compound; space group; method; remark; result
HfCoGe; P4/nmm; BEEF-vdW; -; formation energy -0.58 eV/atom
Sc3Al4Ge2; P-62m; PBEsol; without LO-TO splitting; highest zone-center phonon 363 cm-1